Formula & Space group & Case & Theory & E_surf [J/m2] \\
\hline
HfZrO4 & P21 & (20-1) surface & DFT (r2SCAN) & 1.5 \\
ScZrCo2Si2 (100) & P21/m & - & DFT (r2SCAN) & 2.1 \\
Al3SbTe3 (010) & Cm & - & r2SCAN+rVV10 & 0.7 \\
Ni2ZnGe3 & P-4m2 & (100) surface, no spin & DFT (r2SCAN) & 1.2 \\
Cs6Cu12ScTi2Mo2ReTe8Se12S4 (100) & C2 & - & DFT (r2SCAN) & 0.3 \\
BaCaTi2O6 (010) & Pmc21 & - & DFT (r2SCAN) & 1.0 \\
Co5Si & Pmmn & (130) surface & DFT (r2SCAN) & 2.0 \\
Y6MoSb2 (21-30) & P-62m & - & DFT (r2SCAN) & 0.9 \\